First-principles data

Q: What does MACE-MPA-0 (machine-learned potential) give for In3AlPSb3 (space group #160)?
A: The shear modulus (Hill average) is 19.02 GPa, the Young's modulus (Hill average) is 50.19 GPa, the elastic constant C11 is 76.62 GPa, the elastic constant C12 is 33.09 GPa, the elastic constant C13 is 28.58 GPa and the elastic constant C33 is 82.68 GPa.

Task: estimate the optB86b-vdW result for PdTeSe (space group #31).
Answer: volume 23.2 Å³/atom

Q: What does r2SCAN give for CaZrO3 (space group R-3c)?
A: The density is 4.526 g/cm³, the mean distance to the nearest neighbour is 2.134 Å, the lattice constant a is 5.706 Å, the lattice constant c is 14.00 Å and the mean distance from the Ca site to its 3 nearest neighbours is 2.300 Å.
Experimentally, CaZrO3 (perovskite type, Pnma) has a density of 4.621 g/cm³ (X-ray cell volume).

Task: estimate the TM result for the Y-Pt-Cu-Al compound Y3Pt2CuAl3 (space group #189) (remark: doubtful: it includes the strain energy of another functional's geometry).
Answer: energy of formation -0.83 eV/atom

Q: What does PBEsol give for the Ti-Ta-V-Rh compound TiTaVRh (space group #216)?
A: The energy of formation is -0.34 eV/atom.

Q: What does SCAN0 give for the zirconium molybdenum selenide ZrMo2Se8 (space group #164)?
A: The calculated band gap is 1.33 eV.

Q: What does r2SCAN give for the indium aluminum arsenide In4AlAs5 (space group #82)?
A: The mean electron mass is 0.04 m_e.

Q: What does r2SCAN give for the Mn-Pb compound Mn3Pb (space group #194)?
A: The net moment is 3.00 μB/atom.

Task: estimate the HISS result for Pb3SSe2 (space group #12).
Answer: calculated band gap 0.81 eV

Q: What does PBEsol give for the cobalt palladium silicide Co2PdSi2 (space group #127)?
A: The density of states within about 0.2 eV of the Fermi level is 0.545 states/eV per atom, the shear modulus (Hill average) is 96.22 GPa, the Young's modulus (Hill average) is 253.4 GPa, the elastic constant C11 is 369.5 GPa, the elastic constant C12 is 184.1 GPa and the elastic constant C13 is 138.3 GPa.

Q: What does PBEsol give for BaSrMg4Ag6 (space group P6/mmm) (+4.5% biaxial strain in the (10-10) plane)?
A: The calculated band gap is 0.00 eV.

Q: What does r2SCAN give for the Zr-W compound Zr2W (space group #12)?
A: The volume is 20.4 Å³/atom.

Q: What does evGW0@r²SCAN give for the yttrium scandium indium nitride YSc2InN4 (space group #139) (+2% uniaxial strain along [110])?
A: The calculated smallest direct gap is 1.710 eV.

Q: What does PBEsol give for NaGaSe2O8 (space group #12)?
A: The volume is 13.3 Å³/atom.

Task: estimate the PBEsol+U result for Zn6SSe4Te (space group #156).
Answer: mean electron mass 0.11 m_e

Q: What does HSE06 give for the mercury zinc selenide Hg3ZnSe4 (space group #121)?
A: The mean electron mass is 0.03 m_e.